Simulation summary

| compound | symmetry | case | functional | remark | result |
|---|---|---|---|---|---|
| gallium aluminum antimonide (GaAlSb2) | P-4m2, tetragonal | Ag interstitial, alloy with ordered site occupancies | r2SCAN+rVV10 | - | Bader charge of the Ag atom in charge state +1 0.02 e |
| α-cristobalite SiO2(101) with a surface Si-CH3 density of 4.9 nm⁻² | - | etch step (*O)3Si(CH3) + HF(g) + NH3(g) → (*O)3SiF + CH4(g) + NH3(g) (HF replacing CH3, with NH3 as the proton's relay), simulation cell of 1.63 nm² | HSE06-D3(BJ)//r2SCAN+rVV10 | - | lowest unoccupied eigenvalue of the reacted slab, referenced to the vacuum level, with no gas-phase products present -0.82 eV |
| amorphous InZnO_x (In/Zn = 1/2) | - | O atom (bonded to 2 In and 1 Zn; to 2 In and 2 Zn without the defect; 1.82 Å from the defect) at interstitial H (charge +1; as a hydroxyl; nearest metals Zn at 2.3 Å, In at 2.5 Å, In at 2.6 Å, In at 2.8 Å and In at 2.9 Å) | LAK on r2SCAN geometries | such values missed their lab check; a learned potential made the glass | C_Q(¹⁷O) 3.86 MHz |
| 2H-MoSe2 | - | Er substituting for Mo | DFT-HSE06 | not checked against measurements | maximum stable charge state 0.00 e |
| zinc-blende SiGe | - | Ni substituting for Si, chemically ordered alloy, most stable configuration at every charge state | DD-r2SCAN | not checked against measurements | algebraically smallest eigenvalue of Pij, the elastic dipole tensor, in the +1 charge state with EF at the valence-band edge (positive if the crystal expands) -4.6 eV; middle eigenvalue of the elastic dipole tensor, charge state +1, EF at the valence band maximum (positive for lattice expansion) -4.6 eV; largest principal elastic dipole component, q = +1, Fermi level referenced to and set at the VBM (positive sign for lattice dilation) 2.1 eV |
| Si | Fd-3m | Re on Si's site at the Frank partial of interstitial type, Burgers vector 1/3⟨111⟩, line along ⟨110⟩, fault plane (111), core structure: 5/7 ring, with every atom fourfold, one defect per 15.4 Å of line | DFT-r2SCAN | this method missed its lab check | segregation energy to the dislocation with EF at VBM + 0.16 eV, sign chosen so that positive means attraction 1.40 eV; segregation energy to the dislocation with EF at VBM + 0.42 eV, sign chosen so that positive means attraction 1.27 eV |
| reaction Cu(dmap)2(g) + 2 [Al(CH3)2Cl]2(g) → Cu(s) + 2 Al(dmap)(CH3)2(g) + 2 Al(CH3)Cl2(g) + 2 CH3(g) | - | dmap: 1-dimethylamino-2-propoxide | r2SCAN+rVV10//rev-vdW-DF2 | this method missed its lab check, putting depositions too far uphill | ΔE_elec of reaction 1.61 eV; Gibbs reaction energy at 200 °C, all gases at 1 bar each -0.84 eV; Gibbs reaction energy at 300 °C, all gases at 1 bar each -1.29 eV; Gibbs reaction energy at 400 °C, all gases at 1 bar each -1.74 eV |
| post-reaction adduct of the gas-phase exchange reaction TaBr5 + Al(N(CH3)2)3 → Ta(N(CH3)2)Br4 + Al(N(CH3)2)2Br | - | multiplicity = 1 | ωB97X-D3(BJ) | - | S − S(separated reactants) at 298 K and 1 bar -226.9 J/(mol K); tantalum–nitrogen interatomic distance for the additional bond joining the reactants 2.23 Å; bond order (Mayer) of the additional Ta···N bonding interaction between the reactants 0.67; Hirshfeld partial charge summed over the first reactant's atoms -0.07 e |
| shorted parallel-plate capacitor made of (0001)-oriented WZ Zn0.67Mg0.33O and (111)-oriented, tantalum-terminated TaC electrodes | - | 8 cation layers thick, ordered alloy with zigzag minority-cation chains, rock-salt TaC strained to match the film, single domain | PBEsol on r2SCAN+rVV10 geometries | the same calculation in r2SCAN+rVV10 missed its lab check; an interface reacted; a band edge is near the Fermi level in r2SCAN+rVV10, so carriers may spill into the film; includes any change in the interface's bonding | change in electron barrier height on polarisation reversal (pointing away from the electrode minus towards it) 0.23 eV |
| pristine (110) surface of rutile TiO2 | - | ordered monolayer of the thiol C11H25NS (R-SH → RS* + H*, R = 11-aminoundecyl, H* on a surface anion) | optB88-vdW on rev-vdW-DF2 geometries | this kind of calculation missed its lab check; sensitive to the slab's thickness; at one density or more, not every molecule is bonded to the surface; at one density or more, protons moved, so the layer isn't quite the equation's product | packing density with the lowest energy per molecule among 2.61, 3.49 and 5.23 2.61 molecules/nm² |
| gas-phase dissociative ionization e⁻ + SbMe2(OiPr) → SbMe(OiPr)⁺ + CH3 + 2 e⁻ | - | - | PBE0-D3(BJ)//ωB97X-D3(BJ) | not checked against measurements | thermochemical reaction threshold ΔE(0 K) 9.48 eV |
| glassy InGaZnO4 | - | Ga atom (with a share of the trapped electrons; neighbours O at 1.85, 1.87 and 1.91 Å; nearest metal In at 2.68 Å; 3.06 Å from the defect) at an O vacancy holding one H (charge -1; as H on metal; the missing O was bonded to 1 In, 2 Ga and 1 Zn; nearest metals Zn at 1.9 Å, Ga at 1.9 Å, In at 2.5 Å, Ga at 2.9 Å and Ga at 3.1 Å) | HSE06 ΔSCF on r2SCAN geometries | not checked against measurements; a learned potential made the glass; it may ionize in a larger cell; metals trap two of the electrons, and in HSE06 such forms are almost never as stable as charge +1; includes a lasting rearrangement of the glass; without the cell's charged background, about 0.2 eV higher per unit of positive charge | Ga 2p core-level shift (CLS) from the mean Ga binding energy in the pristine film -0.85 eV |
| amorphous HfO2 with 6.7 OH per nm² | - | Cl atom (bonded to Al, and to Hf of the surface) of intact adsorbed AlMeCl2, coverage 0.84 per nm² | r2SCAN ΔSCF on r2SCAN+rVV10 geometries | not checked against measurements; one small patch, and a learned potential made the glass; partly dissociated, with a bond stretched by over 18% | core-level Cl 2p3/2 binding-energy shift (relative to Cl bonded to Al in gaseous AlMeCl2) -3.39 eV; initial-state part of the Cl 2p3/2 shift (relative to Cl bonded to Al in gaseous AlMeCl2) -1.84 eV; final-state (screening) part of the Cl 2p3/2 shift (relative to Cl bonded to Al in gaseous AlMeCl2) -1.55 eV |
| zircon-type HfSiO4 | - | Ti substituting for Hf next to N substituting for O, ground-state configuration in each charge state | DFT-HSE06 | not checked against measurements | relaxation volume ΔV_rel of the 0 charge state -4.6 Å3 |
| P penetration TS at Al3Ti(110) (Al-terminated) | - | 1.4 × 10¹⁴ P atoms/cm², between the preferred adsorption site and the preferred site up to 2.15 Å below the surface | rev-vdW-DF2 | the saddle leads to a state with a displaced host atom | lower of the two P vibrational frequencies perpendicular to the path (host atoms fixed) 277 cm-1; P local vibrational mode (LVM) frequency, higher of two normal to the migration path, host frozen 329 cm-1 |
| rhombohedral LaAlO3 | R-3c | Co on Al's site | r2SCAN with HSE06 band edges | less sure for a partly filled d or f shell; r2SCAN misplaces the host's 4f levels; the host's gap may be too narrow; this method missed its lab check | trap level Et − Ev (+1/0) 1.36 eV; trap depth Ec − Et (+1/0) 3.96 eV; trap level Et − Ev (0/-1) 3.26 eV; trap depth Ec − Et (0/-1) 2.06 eV; trap level Et − Ev (-1/-2) 4.76 eV; trap depth Ec − Et (-1/-2) 0.56 eV |
| P on Si's site near the interface of SiO2 on Si(001) (model 3) | - | distance to interface 2 = 1.5 Å, in a-SiO2, O coordination number 4 | HISS | one site in one model; one charge is only metastable; includes a wider rearrangement of the stack; the same calculation in HSE06 missed its lab check | Et − Ev (+1/0), Si 1.83 eV |
| amorphous 3:2:1 indium-gallium-zinc oxide | - | H atom (neighbours In at 1.79 Å (which has 5 O), Ga at 1.91 Å (4 O); nearest O at 2.29 and 2.39 Å) at interstitial H (charge -1; as H on metal; nearest metals In at 1.8 Å, Ga at 1.9 Å, Ga at 2.3 Å, In at 2.6 Å and Ga at 3.7 Å) | DFT-r2SCAN | such values missed their lab check, which had only other elements; a learned potential made the glass; usually not the lowest form at this charge; includes a lasting rearrangement of the glass | ²H quadrupole coupling constant C_Q 0.045 MHz; asymmetry parameter η of the electric field gradient tensor 0.48 |
| splitting of the germanium–hydrogen bond of Ge(GeH3)(SiH3)2–H (a cluster mimicking SiGe) by HF dissolved in water | - | explicit solvation by 3 extra waters, 1 molar etchant, direct channel, not via an adduct | ωB97M-V/C-PCM//B3LYP-D4 | this method missed its lab check; the change with temperature is unreliable; ωB97M-V's barriers for Ge and SiGe are far above those from measured etch rates | log10 of the reaction rate per bond in 1/s from the Eyring equation at 80 °C with 1 M etchant -13.8 |
| m-ZrO2 | - | F substituting for O next to Al substituting for Zr, charge +1, spin 1/2, on the O site with 3 Zr at a mean 2.09 Å, about C1 symmetry, nucleus: Al with 5 O at 1.85 to 1.98 Å, part of the defect, 2.93 Å from the atom with the most spin | DD-PBE0 on HSE06 geometries | a lower, rearranged state exists | ²⁷Al CQ 10.1 MHz; Voronoi atomic spin population ρ -0.004 electrons |
| clean Ir(111) | - | ordered monolayer of the alcohol C8H18O (R-OH → RO* + ½ H2, R = octyl), packing density 5.24 molecules/nm², 1 per supercell | optB88-vdW on rev-vdW-DF2 geometries | not checked against measurements; a thicker slab probably binds a little more strongly | ΔE_rxn per molecule (vs uncoated surface + gas, negative if favourable) -0.88 eV |
| MgO | Fm-3m | Rh on Mg's site, charge 0, spin 1/2, about D4h symmetry, nucleus: O with 5 Mg at 1.98 to 2.09 Å and 1 Rh at 2.28 Å, 2.28 Å from the atom with the most spin, mean of 2 alike | DFT-HSE06 | - | PAW-sphere p spin population of the atom 0.073 electrons |
| amorphous InGaO_x (In/Ga = 1/2) | - | Ga atom (bonded to 5 O; 3.27 Å from the defect) at interstitial H (charge +1; as a hydroxyl; nearest metals Ga at 2.5 Å, In at 2.9 Å, In at 2.9 Å, Ga at 3.0 Å and Ga at 3.2 Å) | DFT-r2SCAN | such values missed their lab check; a learned potential made the glass; the structure isn't a minimum in HSE06 | C_Q (e²qQ/h) of ⁷¹Ga 22.3 MHz; asymmetry parameter η of the electric field gradient tensor 0.61 |
| CaF2 | Fm-3m | O migration by the interstitial mechanism, path: the lowest for long-range travel, charge 0 | DFT-HSE06 | a rival form or path lies close; not checked against measurements | ΔP_min, lowest principal value of the transition-state elastic dipole tensor less the orientational average of the ground-state one (P > 0 for expansion) 0.3 eV; intermediate principal value of the saddle-point elastic dipole tensor relative to the orientation-averaged ground state (positive = expansive) 4.2 eV; highest principal value of the activation elastic dipole tensor (saddle point minus orientation-averaged ground state, positive for expansion) 4.8 eV |